Calculated properties

ordered Si0.5Ge0.5 in P2_1, monoclinic, Sb on the Si site (SbSi) (site 7 of 8), 1/16 substitution by PBE (remark: doubtful) → substitutional energy 0.85 eV
ordered HfSe1.5Te0.5 in P3m1, trigonal, Cl on the Se site (ClSe) (site 1 of 3), 1/12 substitution by rev-vdW-DF2 → substitutional energy -0.76 eV
ordered SnS1.5Se0.5 in Ima2, orthorhombic, Bi on the Sn site (BiSn) (next to 4 S and 2 Se), 1/8 substitution by PBE → substitutional energy 0.91 eV
CoNiCu2Al6 in P3m1, trigonal, Li on the Cu site (LiCu) (next to 8 Al and 3 Co), 1/6 substitution by PET-MAD-S 1.6 (machine-learned potential) → substitutional energy 0.87 eV
ordered CdS0.5Se0.5 in P3m1, trigonal, P on the S site (PS), 1/9 substitution by SevenNet-l3i5 (machine-learned potential) → substitutional energy 1.58 eV
ordered Ga0.5Al0.5P in Pmc2_1, orthorhombic, C on the P site (CP) (site 1 of 2), 1/16 substitution by PBEsol → substitutional energy 2.50 eV
Li2HfWO6 in R3, rhombohedral, Pd on the Li site (PdLi) (3-fold site), 1/8 substitution by AM05 (remark: doubtful: it includes the strain energy of another functional's geometry) → substitutional energy 5.53 eV
silver gallium telluride in I-42d, tetragonal, Al on the Ga site (AlGa), 1/8 substitution by LDA (remark: doubtful: it includes the strain energy of another functional's geometry) → substitutional energy -0.37 eV
LiHg3 in P6_3/mmc, hexagonal, Cd on the Li site (CdLi), (0001)-oriented, in-plane biaxial strain of +1.2%, 1 of 6 sites doped by AM05 (remark: doubtful: it includes the strain energy of another functional's geometry) → substitutional energy 1.46 eV
ordered Ge0.8Si0.2 in C2/m, monoclinic, Bi on the Ge site (BiGe) (site 2 of 4), 1/24 substitution by rev-vdW-DF2 (remark: doubtful) → substitutional energy 1.22 eV
beta-Si3N4 in P63/m, C substituting for N (site 1 of 2), 1 in 16 by PBE (remark: doubtful) → substitutional energy 3.35 eV
MgCdZnO3 in P1, triclinic, Br on the O site (BrO) (next to 1 Cd and 3 Mg), 1/12 substitution by PBEsol → substitutional energy 2.87 eV
Sn2Si3C5 in R3m, B substituting for Si (site 2 of 3), 1 in 9 by PBEsol → substitutional energy 2.59 eV
V2HfMoO8 in Cmmm, orthorhombic, Ti on the vanadium site (Ti_V), 1/4 substitution by PBE → substitutional energy -2.05 eV
MoFe2B4 in Immm, orthorhombic, Re on the Mo site (ReMo), 1/5 substitution by PBEsol → substitutional energy 1.19 eV
Ti2P in P31m, trigonal, Sb on the P site (SbP) (site 2 of 2), 1/9 substitution by LAK (remark: doubtful: it includes the strain energy of another functional's geometry) → substitutional energy 2.32 eV
PdCuSi2Ge2 in R3m, Ga substituting for Si (10-fold site), 1 in 8 by r²SCAN → substitutional energy -0.76 eV
Hf3S5Se in P3m1, trigonal, Cl on the S site (ClS) (site 1 of 5), 1/20 substitution by r2SCAN+D3(BJ) → substitutional energy 0.13 eV
chalcopyrite CuBS2, Be on the B site (BeB), 1/8 substitution by PBE (remark: doubtful: it includes the strain energy of another functional's geometry) → substitutional energy -1.09 eV
Cd3Mg3SSe5 in P3m1, trigonal, P on the Se site (PSe) (site 2 of 5), 1/20 substitution by RPBE (remark: doubtful: it includes the strain energy of another functional's geometry) → substitutional energy 1.99 eV
InAlPSb in R3m, rhombohedral, As on the P site (AsP), 1/7 substitution by PBEsol → substitutional energy -0.06 eV
CaCuO2 in P4/mmm, Na substituting for Ca, 1 in 8 by LAK (remark: doubtful: it includes the strain energy of another functional's geometry) → substitutional energy 3.41 eV
PbSbS2Br in C2/m, monoclinic, Cl on the S site (ClS) (4-fold site), 1/12 substitution by PBEsol → substitutional energy -0.17 eV
WReO6 in P4/mmm, tetragonal, vanadium on the Re site, 1/4 substitution by PBE (remark: doubtful: it includes the strain energy of another functional's geometry) → substitutional energy -0.66 eV